the reaction C2H4* → CH2CH* + H* on Si-terminated hexagonal MoSi2(10-11)
functional: rev-vdW-DF2
remark: not checked against measurements
surface reaction energy ΔE, each adsorbate in its own cell: 0.12 eV

dehydrogenation of Hacac* to acac* and H* over Mo(111), Hacac: acetylacetone (enol), acac: acetylacetonate
functional: optB88-vdW//rev-vdW-DF2
remark: not checked against measurements
surface reaction energy ΔE, each adsorbate in its own cell: -1.10 eV

the reaction CF3C(O)CC(O)CF2O* → CF2C(O)CC(CF3)O* + O* on Cu(111)
functional: r²SCAN+rVV10//rev-vdW-DF2
remark: not checked against measurements
surface reaction energy ΔE, each adsorbate in its own cell: 1.17 eV

the reaction Al(CH2CHCH2)(CH3)2* → Al(CH2CHCH2)(CH3)* + CH3* on Al/Ir-terminated IrAl(110)
functional: rev-vdW-DF2
remark: this method puts whole depositions too far uphill
surface reaction energy ΔE, each adsorbate in its own cell: -0.17 eV

the reaction HCHO* → CH2* + O* on Mo/N-terminated β-Mo2N(001)
functional: RPBE//rev-vdW-DF2
remark: not checked against measurements
surface reaction energy ΔE, each adsorbate in its own cell: -0.45 eV

AlN(0001), with NH2 on three in four of the top Al atoms and NH3 on the rest, reaction RuCpEt(CO)2 → Ru(C5H5)Et(CO)* + CO (RuCpEt(CO)2 = dicarbonyl(cyclopentadienyl)(ethyl)ruthenium), 1.00 nm² cell
functional: ωB97M-V//r²SCAN+rVV10
remark: not checked against measurements; the polar slab has an unscreened field
reaction energy with the products still adsorbed, referenced to the separated reactants: 0.62 eV
overall reaction energy, separated reactants to separated products: 0.82 eV
by-product desorption energy: 0.20 eV

α-AlF3(01-12) at its sixfold site, ligand transfer F* + Si(CH3)4 → CH3* + SiF(CH3)3, which hands CH3 to a top Al atom (originally bonded to 6 F), 1.92 nm² cell
functional: rev-vdW-DF2//r²SCAN+rVV10
remark: not checked against measurements; the product has a lower form
overall reaction energy, separated reactants to separated products: 1.71 eV
E_des of the gaseous product: 1.33 eV

non-crystalline SiO2 with 4.1 surface OH groups per square nanometer, reaction O-[C4H12NSi]* + Hf(NEtMe)4 → O-Hf(NEtMe)3* + [C4H12NSi]NEtMe (Hf(NEtMe)4 = tetrakis(ethylmethylamido)hafnium) at a full inhibitor layer of bis(dimethylamino)dimethylsilane (bound by SiMe2(NMe2)2 + H* → SiC4H12N* + C2H7N; 2.1 per nm²), A = 1.45 nm² per cell
functional: HSE06-D3(BJ)//r²SCAN+rVV10
remark: not checked against measurements; one patch of a glass that a learned potential made; the separated products may be too high; the slab has a lower form
overall reaction energy, separated reactants to separated products: -0.23 eV

Cu2O(100) with 5.6 bridging OH per nm² (a model of copper's native oxide), reaction C6H6N* + H2O → aniline + OH* at a full inhibitor layer of aniline (bound by aniline + OH* → C6H6N* + H2O; 4.2 per nm²), 1.43 nm² cell
functional: r²SCAN+rVV10
remark: this method missed its lab check on layers' densities and losses
overall reaction energy, separated reactants to separated products: 0.57 eV

CH2CHC(O)CHC* + O* → CHCHC(O)CHC* + OH* on Ru(0001)
functional: optB88-vdW//rev-vdW-DF2
remark: not checked against measurements
surface reaction energy ΔE, each adsorbate in its own cell: 0.60 eV

surface reaction SiH3* → SiH2* + H* on the Si-terminated IrSi(011) surface (axes b < a < c)
functional: optB88-vdW//rev-vdW-DF2
remark: not checked against measurements
surface reaction energy ΔE, each adsorbate in its own cell: -0.23 eV

the reaction HCHO* → HCO* + H* on Si-terminated C54-TiSi2(111)
functional: r²SCAN+rVV10//rev-vdW-DF2
remark: not checked against measurements
surface reaction energy ΔE, each adsorbate in its own cell: 0.32 eV

CH3C(C)NH2(ads) → CH3C(C)NH(ads) + H(ads) on the Rh(111) surface
functional: RPBE//rev-vdW-DF2
remark: not checked against measurements
surface reaction energy ΔE, each adsorbate in its own cell: 0.09 eV

dissociation of adsorbed SiBrI into SiI* and Br* on Si-terminated t-WSi2(112) (tetragonal)
functional: r²SCAN+rVV10//rev-vdW-DF2
remark: not checked against measurements
surface reaction energy ΔE, each adsorbate in its own cell: -0.38 eV

OH-covered wurtzite CoO(0001) (5.7 bridging OH/nm²) as a model for the native oxide on Co, reaction H2 → H* + H*, A = 1.40 nm² per cell
functional: optB88-vdW//r²SCAN+rVV10
remark: not checked against measurements; this method nearly closes the oxide's gap
reaction energy with the products still adsorbed, referenced to the separated reactants: -0.18 eV

CH2CO* → CH2* + CO* on Pt(111)
functional: optB88-vdW//rev-vdW-DF2
remark: not checked against measurements
surface reaction energy ΔE, each adsorbate in its own cell: -0.38 eV

(2×1)-reconstructed Si(100) surface with each dimer atom capped by a single F, etch step (*Si)2SnF2 + F2(g) → (*Si)SnF3 + *SiF (F2 breaking the Sn-Si back bond; once the site has reacted with 1 F2; Sn in place of the reacting Si atom), simulation cell of 1.18 nm²
functional: r²SCAN+rVV10
remark: not checked against measurements
ΔE (separated reactants → product): -6.56 eV

surface reaction CH3* → CH2* + H* on the Ni-terminated δ-Ni2Si(100) surface (axes b < a < c)
functional: rev-vdW-DF2
remark: not checked against measurements
surface reaction energy ΔE, each adsorbate in its own cell: 0.46 eV

amorphous Si2N2O, reaction Si-O + HF → Si-F + H-O of one molecule with one Si-O bond, at one 1.64 Å bond picked as typical, with the attacked Si bonded to 1 O and 3 N, and the leaving O to 2 Si at an angle of 114° to the bond
functional: r²SCAN+rVV10
remark: this method missed its lab check on reaction energies; a learned potential made the glass; the attacked bond doesn't fully break
energy of reaction from the separated gas molecule and glass, negative when energetically favored: 1.21 eV

the reaction SiCl2CH3* → SiClCH3* + Cl* on Co(0001)
functional: rev-vdW-DF2
remark: not checked against measurements
surface reaction energy ΔE, each adsorbate in its own cell: -0.52 eV

clean W(110) surface, reaction MoOCl4 → MoOCl3* + Cl* at a full inhibitor layer of pyridine (bound by pyridine → C5H4N* + ½ H2; 4.7 per nm²), A = 1.48 nm² per cell
functional: rev-vdW-DF2//r²SCAN+rVV10
remark: not checked against measurements; the inhibitors move aside, over an unknown barrier
reaction energy with the products still adsorbed, referenced to the separated reactants: -1.05 eV

otherwise clean Ge(001)-2x1 strained in plane by +1.5%, reaction H* + H* → H2(g) (recombinative desorption) at neighbouring atoms of two dimers in one row (Ge-H and Ge-H), A = 2.64 nm² per surface cell
functional: rev-vdW-DF2//r²SCAN+rVV10
remark: not checked against measurements
reaction energy including product desorption: 0.65 eV
surface reaction energy excluding product desorption: 0.59 eV
product desorption energy: 0.06 eV

hydrogenated amorphous silicon nitride (SiN:H) with 20% H (modelled as Si44N62H26), reaction Si-N + CH3OH → Si-OCH3 + H-N of one molecule with one Si-N bond, at one 1.76 Å bond picked as typical, with the attacked Si bonded to 4 N, and the leaving N to 1 H and 2 Si at angles of 103° and 121° to the bond
functional: rev-vdW-DF2 on r²SCAN+rVV10 geometries
remark: the same calculation in r2SCAN+rVV10 missed its lab check on reaction energies; the glass is a bond-switching model; the attacked bond doesn't fully break
energy of reaction from the separated gas molecule and glass, negative when energetically favored: 1.96 eV

CHOH(ads) → COH(ads) + H(ads) on the Ir(111) surface
functional: optB88-vdW//rev-vdW-DF2
remark: not checked against measurements
surface reaction energy ΔE, each adsorbate in its own cell: -0.56 eV

reaction chain-C6* → 2 CCC* on Ru/Si-terminated CsCl-type RuSi(110), chain-C6: a chain of bare carbon atoms
functional: RPBE//rev-vdW-DF2
remark: not checked against measurements
surface reaction energy ΔE, each adsorbate in its own cell: 0.97 eV

amorphous Si3N4 with surface densities of 4.3 NH2 and 4.3 NH per nm², reaction Mo(CO)6 → MoC6O6(NH2)* (in which the surface's Si-N bond parts, with what it took from the surface in brackets) at a full inhibitor layer of trichloro(propyl)silane (bound by Si(nPr)Cl3 + H* → SiC3H7Cl2* + HCl; 2.6 per nm²), less one molecule per cell,, A = 1.16 nm² per cell
functional: ωB97M-V//r²SCAN+rVV10
remark: not checked against measurements; its edge-sharing tetrahedra may be unusually reactive; one patch of a glass that a learned potential made; the slab has a lower form
reaction energy with the products still adsorbed, referenced to the separated reactants: 0.41 eV

the reaction CH2CH* → C2H2* + H* on Al/Co-terminated CoAl(110)
functional: RPBE//rev-vdW-DF2
remark: not checked against measurements
surface reaction energy ΔE, each adsorbate in its own cell: -0.63 eV

surface reaction Co(CH2CHCH2)(CO)3_ads → Co(CH2CHCH)(CO)3_ads + H_ads on CoSi(100), Co/Si termination
functional: rev-vdW-DF2
remark: this method puts whole depositions too far uphill
surface reaction energy ΔE, each adsorbate in its own cell: -0.29 eV

clean Si0.5Ge0.5(100)-p(2×2) with buckled dimers, reaction SiCl4 → SiCl3* + Cl*, A = 1.22 nm² per cell
functional: r²SCAN+rVV10
remark: not checked against measurements; one random arrangement of the alloy
reaction energy with the products still adsorbed, referenced to the separated reactants: -1.97 eV

reaction Ni(dmap)* → Ni(CH3N(CH3)CHCH(CH3)O)* + H* on Ni/Si-terminated NiSi(111), dmap: 1-dimethylamino-2-propoxide
functional: r²SCAN+rVV10//rev-vdW-DF2
remark: this method puts whole depositions too far uphill
surface reaction energy ΔE, each adsorbate in its own cell: 0.14 eV

surface reaction CNH_ads → CN_ads + H_ads on HfN(100), Hf/N termination
functional: optB88-vdW//rev-vdW-DF2
remark: not checked against measurements; the program warned about an electronic state
surface reaction energy ΔE, each adsorbate in its own cell: -0.99 eV

hydroxylated α-Al2O3(0001), with 5.1 terminal OH and 5.1 bridging OH per nm², reaction O-H* + HfCl4 → O-HfCl3* + HCl (first ligand exchange), in-plane supercell area of 1.37 nm²
functional: r²SCAN+rVV10
remark: not checked against measurements
overall reaction energy ΔE (isolated reactants → isolated products): -0.56 eV
net energy change for adsorption plus surface reaction, starting from separated reactants and excluding product desorption: -0.83 eV
gaseous product desorption energy: 0.28 eV